Within r²SCAN+rVV10, In2GaAlS6 (R3) is found to have a calculated energy gap of 1.24 eV.
When LiTaO3 (R3c) is measured, the band gap is 4.7 eV. Within HSE06@PBE, ilmenite-type lithium metatantalate is found to have a calculated energy gap of 6.21 eV.
rock-salt zirconium mononitride was studied in r²SCAN+SOC, where its N(E) within ~0.2 eV of E<sub>F</sub> equals 0.324 states/eV per atom and its average v<sub>F</sub> equals 10.39 10⁵ m/s.
SnSiO4 (Pc) was studied in HSE06@PBE, where its calculated energy gap equals 4.96 eV.